DFT results

At the r²SCAN+rVV10 level, InCl3 adsorbed on bare amorphous InGaZnO4 (coverage 0.86 per nm², intact) (remark: one small patch, and a learned potential made the glass) shows a shortest bond from adsorbate Cl to surface In of 2.63 Å, a shortest bond from adsorbate Cl to surface Zn of 2.28 Å, a shortest bond from adsorbate In to surface O of 2.11 Å and a largest change in In-Cl bond length on adsorption of 0.266 Å.